- monoclinic ordered Ta$_{0.5}$Nb$_{0.5}$W (space group C2/m, monoclinic), C2/m order with 44% unlike pairs: PBE density 15.68 g/cm^3, nearest-neighbor distance averaged over all atoms 2.785 Å, cell parameter a 5.639 Å, lattice parameter b 9.145 Å, c lattice constant 5.586 Å, lattice angle β of the conventional cell 109.3 deg